DFT results

At the r2SCAN+U+rVV10 level, RbLiFe₂Cl₈ [#12] shows a Néel temperature T_N of 5.6 K, a molecular-field ordering temperature of 13 K and a Curie–Weiss θ of -11 K.